With rev-vdW-DF2, we obtain for the loss of one H atom from adsorbed CH2CH2OH to the Rh(111) surface, leaving CH2CHOH* and H* a C–H distance in the transition state, breaking bond of 1.50 angstrom, a TS imaginary mode frequency with a frozen slab (absolute value) of 827 1/cm, a net Bader charge of the adsorbate at the transition state of -0.06 e and a ZPE correction to the forward barrier of -0.16 eV. Calculations on a C atom (in C2H6Al; bonded to 3 H and Al) of reacted AlMe3 (split into C2H6Al (on Ni and Si) and CH3 (on Si)) on bare NiSi(010), in the setting Pnma, whose b is the shortest axis (coverage 0.89 per nm²) with r2SCAN ΔSCF on r2SCAN+rVV10 geometries (remark: not checked against measurements; the thin slab distorts; the surface is metastable, as it has a lower form; other products may be lower) yield a C 1s binding energy plus the adsorbate-free surface's work function, minus the 1s binding energy of C bonded to 3 H and Al in gaseous AlMe3 of -1.48 eV, an initial-state part of the C 1s shift (relative to C bonded to 3 H and Al in gaseous AlMe3, after adding the adsorbate-free surface's work function) of 0.41 eV and a final-state (screening) part of the C 1s shift (relative to C bonded to 3 H and Al in gaseous AlMe3, after adding the adsorbate-free surface's work function) of -1.89 eV. Calculations on the step along [001] on the (110) surface of Mo in Im-3m, no. 229 (unreconstructed, one layer high, from the vicinal (310) surface with terraces 4.4 Å wide) with PBEsol yield a drop in ledge energy per repeat length on geometry optimization of 244 meV, an excess broken bonds over the flat terrace per repeat unit of the step edge (bond length ≤ 3.25 Å) of 2, a repeat distance along the step of 3.13 angstrom and a step height h of 2.21 angstrom. Calculations on a hafnium monovacancy in polar orthorhombic HfO2 in Pca21, no. 29 (in its lowest form at each charge) with r2SCAN (remark: a doubtful state; not checked against measurements) yield a minimum eigenvalue of the elastic dipole tensor P(q = -4), electron chemical potential at the VBM (positive for a defect that expands the host) of 7.2 eV, a second-largest principal value of the elastic dipole tensor Pij at q = -4 with the Fermi level at the valence band edge (positive sign for expansion) of 19.1 eV and a largest eigenvalue of the defect force-dipole tensor at charge -4, with the Fermi level at the valence band edge (positive when the defect expands the lattice) of 19.8 eV. Calculations on C on Si's site in alpha-quartz SiO2 in P3221 (charge 0, C2 symmetry, local vibrational mode: the 4th highest of 6, in a phonon gap) with r2SCAN (remark: its lab check passed, but had no case like this) yield a harmonic vibrational wavenumber of 950 1/cm and a harmonic LVM frequency (defect carbon as ¹³C instead of ¹²C) of 936 1/cm. Calculations on the perovskite phase of SrTiO3 ((001) film at +0.5% biaxial strain, space group Ima2, pseudocubic axes a ≤ b, single domain at 0 K and fixed strain) with LDA (remark: the same calculation in r2SCAN+rVV10 missed its lab check; a very soft mode makes the permittivity uncertain normal to the film; the cell is polar, so this may be a frozen ferroelectric's response; its symmetry isn't settled; omits the quantum motion that keeps real SrTiO3 non-polar) yield a lower bound on the mean static permittivity of 320, an out-of-plane ε(0) of 335, a lower bound on the static permittivity along a of 340, a lower bound on the static permittivity along b of 340 and a c-axis static dielectric constant of 335. With ωB97M-V//ωB97X-D3(BJ), we obtain for the gas-phase dissociative ionization e⁻ + Mo(NtBu)2F2 → Mo(NtBu)2F + F⁺ + 2 e⁻ (remark: not checked against measurements) a thermodynamic energy threshold E_thr at 0 K of 22.80 eV. Calculations on the gas-phase dissociation Se(SiMe3)F → Se(SiMe3) + F with B2GP-PLYP-D3(BJ)//ωB97X-D3(BJ) (remark: not checked against measurements) yield a bond cleavage energy at 0 K of 3.25 eV. With LAK + Boltzmann transport with a constant relaxation time, we obtain for Al5Ni2Zr in I4/mmm, no. 139 (r2SCAN structure) (remark: the same calculation in r2SCAN missed its lab check on Hall coefficients for a constant mean free path; so anisotropic that a polycrystal's value can lie far from the mean) an ordinary Hall coefficient for B ∥ a and ωcτ ≪ 1 at 295 K (RH < 0 for electrons) of 2.22 ×10⁻¹⁰ m³/C, a normal Hall coefficient at 295 K in a weak magnetic field parallel to c (negative for n-type conduction) of 0.169 ×10⁻¹⁰ m³/C and an ordinary RH at 295 K (low-field limit, directional average, negative if electron-like) of 1.53 ×10⁻¹⁰ m³/C. With optB88-vdW//rev-vdW-DF2, we obtain for the reaction cyclo[CCHCHCHCHCH]* → cyclo[CCCHCHCHCH]* + H* on Mo/N-terminated β-Mo2N(001) (remark: not checked against measurements) a reaction energy at infinite separation of the adsorbed species of -0.05 eV. With r2SCAN+rVV10, we obtain for monoclinic (P21/c) HfO2 with Al on 6.25% of the cation sites and compensating vacancies on 1.56% of the O sites (clamped to the polar phase's (001) plane at -2% biaxial strain, in its own lowest orientation, one quasi-random Hf30Al2O63 cell) a mean Born effective charge on Al atoms of 3.35 e, a mean Born effective charge on Hf atoms of 5.09 e and a mean Born effective charge on O atoms of -2.53 e. With HSE06, we obtain for O on Ge's site in diamond-cubic Ge in Fd-3m (net spin 1 μB at charge -1 and 0 μB at charge -2) (remark: it has rearranged away from the named sites) a mass-weighted displacement ΔQ between charge states -1 and -2 of 2.75 amu^½ Å and a largest shift in atomic position between the relaxed -1 and -2 charge states of 0.14 angstrom. With transition-state theory on r2SCAN+rVV10, we obtain for the reaction Si2H6(g) → Si2H5* + H* (dissociative adsorption) at neighbouring atoms of two dimers in one row (bare Ge and bare Ge) on clean silicon (001) surface with a 2×1 reconstruction (2.36 nm² cell) (remark: this method missed its lab check on barriers; a state with two lone dangling bonds may have a lower, spin-polarized form) a log10 of the surface reaction rate constant in s⁻¹, starting from the adsorbed state, at 800 °C of 9.6 and a log10 of the surface reaction rate constant in s⁻¹, starting from the adsorbed state, at 1000 °C of 10.0. With r2SCAN-D4//PBE0-D3(BJ), we obtain for the gas-phase reaction IrO2 → IrO + O (remark: not checked against measurements; spin-orbit coupling is treated only roughly) a reaction enthalpy ΔrH at T = 298 K of 549.2 kJ/mol. With r2SCAN+rVV10, we obtain for a free-standing (112) film of 8 cation layers cut from tetragonal (P42/nmc) ZrO2 (indexed on a 3.6 × 3.6 × 5.2 Å cell, with 3 NH3 taken up on each face per 37 Å² cell) (remark: not checked against measurements; it may have no barrier to the lower form; only metastable) a ⟨q_Bader⟩ of cations in cation layer 1 (surface layer = 1, average of both faces) of 2.65 e, a ⟨q_Bader⟩ of cations in cation layer 2 (surface layer = 1, average of both faces) of 2.68 e, a ⟨q_Bader⟩ of cations in cation layer 3 (surface layer = 1, average of both faces) of 2.69 e and a ⟨q_Bader⟩ of cations in cation layer 4 (surface layer = 1, average of both faces) of 2.69 e. With rev-vdW-DF2, we obtain for an atomic Br adlayer on N-terminated ε-TaN(10-11) (1.12 nm² cell) (remark: not checked against measurements) an adsorbate formation energy averaged over the layer, 7.1 nm⁻², with the chemical potential set by Br2(g) of -2.38 eV and an adsorbate formation energy averaged over the layer, 8.0 nm⁻², with the chemical potential set by Br2(g) of -2.13 eV. With r2SCAN molecular dynamics, we obtain for the recoil ejection of Cl from the surface of dimerized Si(100) (2×1) carrying 1.7 Cl atoms/nm² on former OH sites of an adlayer of one OH and one H per dimer, with all OH lined up on one side of the row (kick along the outward normal to the Cl atom, which has 1 Cl-Si bond to the surface and lies 0.10 Å below the highest atom, 1.18 nm² cell at 0 K, one trajectory after a recoil of 5.115 eV) a chlorine height increase Δh at 10.3 fs of 0.52 angstrom, a chlorine height increase Δh at 22.3 fs of 1.06 angstrom, a chlorine height increase Δh at 34.3 fs of 1.50 angstrom, a chlorine height increase Δh at 50.8 fs of 2.01 angstrom and a chlorine height increase Δh at 70.3 fs of 2.51 angstrom. Calculations on the Zn–Ta pair (neutral atoms, isolated) (lowest electronic state found, head-on collision, by centre-of-mass energy) with scalar-relativistic ωB97M-V (remark: not checked against measurements) yield a turning-point distance for a collision energy of 300 eV of 0.870 angstrom, a turning-point distance for a collision energy of 1000 eV of 0.654 angstrom and a turning-point distance for a collision energy of 3000 eV of 0.4784 angstrom. Calculations on an O atom (bonded to 1 Ga and 2 Zn at 1.84 to 1.95 Å) in amorphous In-Ga-Zn oxide (In:Ga:Zn = 1:3:2) (defect-free, quenched sample 5) with r2SCAN (remark: such values missed their lab check; a learned potential made the glass) yield a C_Q(¹⁷O) of 3.81 MHz and an asymmetry parameter η of the electric field gradient tensor of 0.60. Calculations on the intermediate in the aqueous cleavage of the Si-O bond of Si(OH)2-O in the ring Si(OH)2O(SiH2O)3 (a cluster model of SiO2) by OH⁻ (3 further explicit waters, etchant at 1 mol/L, associative path; at this point: adduct) with ωB97M-V/SMD//B3LYP-D4 yield a Wiberg bond index (WBI) for the Si-O bond to the departing group of 0.62, a partial charge on the central Si from IAO population analysis of 1.86 e and an IAO partial charge of the leaving oxygen atom of -1.02 e. With scalar-relativistic r2SCAN, we obtain for the Sr–Xe pair (neutral atoms, isolated) (lowest electronic state found) an ε_HOMO(R = 2.4 Å) of -2.97 eV, an ε_HOMO(R = 2.6 Å) of -2.99 eV, an ε_HOMO(R = 2.8 Å) of -3.02 eV, an ε_HOMO(R = 3 Å) of -3.07 eV, an ε_HOMO(R = 3.25 Å) of -3.15 eV and an ε_HOMO(R = 3.5 Å) of -3.24 eV. Calculations on cyclic C(CH2CH3)CH2CH2CH2CH2CH adsorbed on the Ru(10-15) surface with detailed balance with unit sticking on rev-vdW-DF2 (remark: this method missed its lab check on binding energies) yield a base-10 logarithm of the desorption rate constant in s⁻¹ at 200 °C of -4.7, a base-10 logarithm of the desorption rate constant in s⁻¹ at 300 °C of -0.7 and a base-10 logarithm of the desorption rate constant in s⁻¹ at 400 °C of 2.1. With B2GP-PLYP-D3(BJ)//ωB97X-D3(BJ), we obtain for gaseous MoCpBr (name: bromo(cyclopentadienyl)molybdenum) (remark: the singlet is spin-contaminated, so the true gap is probably about twice this) a singlet–triplet electronic energy gap (ES − ET) of 0.25 eV. With PBEsol on HSE06 geometries, we obtain for Co on Ga's site in wurtzite GaN in P63mc (charge -1, spin 3/2, about C3v symmetry, nucleus: Ga with 4 N at 1.92 to 1.96 Å, 3.16 Å from the atom with the most spin, mean of 3 alike) a ⁶⁹Ga quadrupole coupling constant of -10.1 MHz and an atomic spin population (Voronoi partitioning) of 0.006 electrons. With ωB97M-V//ωB97X-D3(BJ), we obtain for F atom loss from gaseous SiF3O to form SiOF2 (remark: not checked against measurements) a bond cleavage energy at 0 K of 4.20 eV. Calculations on SiHI2(ads) → SiI2(ads) + H(ads) on Si-terminated Mo3Si(110) with rev-vdW-DF2 yield a Si–H distance in the transition state, breaking bond of 1.85 angstrom, a TS imaginary mode frequency with a frozen slab (absolute value) of 408 1/cm, a net Bader charge of the adsorbate at the transition state of -0.43 e and a ZPE correction to the forward barrier of -0.06 eV. With HSE06 on r2SCAN geometries, we obtain for a Ga atom (bonded to 4 O; 3.06 Å from the defect) at interstitial H (charge +1; as a hydroxyl; nearest metals Ga at 2.4 Å, Zn at 2.6 Å, Ga at 2.6 Å, Ga at 3.1 Å and Zn at 3.1 Å) in non-crystalline InGaZnO4 (remark: such values missed their lab check; a learned potential made the glass) a quadrupole interaction constant C_Q of the ⁷¹Ga nucleus of 17.4 MHz. Calculations on the initial uptake of Hf(NO3)4 after the inhibitor acetylacetone (enol) (100 Pa; a layer with a one-molecule gap in each cell wherever it stays) on bare W(110) against amorphous Si3N4 having 4.3 NH2 and 4.3 NH sites per nm² (precursor at 10 Pa) with transition-state theory on optB88-vdW//r2SCAN+rVV10 (no better than guessing on published processes) (remark: r2SCAN+rVV10 missed its lab check on sticking probabilities; first steps on ideal surfaces, not a film's selectivity; one patch of a glass that a learned potential made; the slab has a lower form; this approach missed its lab check on selectivity; uptake on Si3N4 may be too high; uptake on W(110) may be too high) yield a log10 of the uptake selectivity for W(110) over Si3N4 (ratio of rates) at 150 °C of 0.0 and a log10 of the uptake selectivity for W(110) over Si3N4 (ratio of rates) at 350 °C of 15.3. With rev-vdW-DF2, we obtain for Mo(C6H6)2(s) (molecular crystal, space group Pa-3, 4 formula units per primitive cell, hypothetical packing copied from the Cr analogue) (remark: this method missed its lab check on differences between like compounds; the crystal wasn't fully relaxed) a ZPE correction to the sublimation energy of -2.0 kJ/mol. With r2SCAN+rVV10, we obtain for the reaction Sn-O + HF → Sn-F + H-O of one molecule with one Sn-O bond in glassy SnO2 (at one 2.02 Å bond picked as typical, with the attacked Sn bonded to 6 O, and the leaving O to 3 Sn at angles of 123° and 139° to the bond) (remark: this method missed its lab check on reaction energies; a learned potential made the glass; other bonds change too; the search is unsure in glasses with a metal; the molecule splits at another bond first; the attacked bond doesn't fully break) a ΔEr with respect to the isolated gas molecule and the empty glass host (exothermic if < 0) of -0.10 eV. With rev-vdW-DF2, we obtain for cyclo[CH2CH2CH2CH2CH] adsorbed on Al-terminated θ-CuAl2(001) a shortest C-Al distance (adsorbate C, surface Al) of 2.02 angstrom and a maximum C–C bond distance in the adsorbate of 1.56 angstrom. Calculations on a free-standing 0.69 nm thick (11-20) film of Os in P63/mmc, no. 194 (5 atomic layers, 300 K, current along [1-100]) with PBEsol on rescaled r2SCAN geometries (remark: not checked against measurements) yield a ballistic Landauer conductance per width of 8.66 G₀/nm, an area-normalized ballistic conductance of 0.983 ×10¹⁵ S/m², a ratio of ballistic conductance per cross-sectional area to that of the bulk of 0.865 and a relative conductivity σ/σ_bulk (constant-τ approximation, same τ for both) of 0.342.